Computed values

compound  symmetry  case  theory  remark  result
monoclinic hafnium oxide  -  pair made of a Mg-for-Hf substitution and a C-for-O substitution, charge -1, spin 1/2, on the O site with 3 Hf at a mean 2.08 Å, about C1 symmetry, nucleus: Hf with 6 O at 2.08 to 2.31 Å and 1 C at 2.21 Å, 2.21 Å from the atom with the most spin  PBEsol on HSE06 geometries  this charge is never the stable one  net spin on the atom (in its Voronoi cell) 0.026 electrons
4H-SiC  P63mc  Al on Si's site next to Sc on Si's site, 4H polytype, charge -1, spin 1/2, on the hexagonal site of Si and the quasi-cubic site of Si, about Cs symmetry, nucleus: Si with 4 C at 1.83 to 1.88 Å, 1.83 Å from the atom with the most spin, mean of 2 alike  HSE  -  net spin on the atom (in its Voronoi cell) 0.003 electrons; net s spin on the atom (in its PAW sphere) -0.003 electrons; net p spin on the atom (in its PAW sphere) -0.008 electrons; net d spin on the atom (in its PAW sphere) 0.010 electrons
zincblende gallium arsenide  -  pair made of a Si-for-As substitution and a Ga antisite on the As site, charge 0, spin 1/2, about C1 symmetry, nucleus: Ga with 3 As at 2.42 to 2.49 Å and 1 Ga at 2.50 Å, 2.5 Å from the atom with the most spin  HSE  sensitive to the k-mesh  net spin on the atom (in its Voronoi cell) 0.102 electrons; net s spin on the atom (in its PAW sphere) 0.012 electrons; net p spin on the atom (in its PAW sphere) 0.076 electrons; net d spin on the atom (in its PAW sphere) 0.008 electrons
monoclinic zirconia  P2₁/c, No. 14  pair made of an O interstitial and a Ta-for-Zr substitution, charge 0, spin 1/2, about C1 symmetry, nucleus: Zr with 7 O at 2.06 to 2.30 Å, 3.12 Å from the atom with the most spin  PBEsol on HSE06 geometries  this charge is never the stable one  net spin on the atom (in its Voronoi cell) -0.005 electrons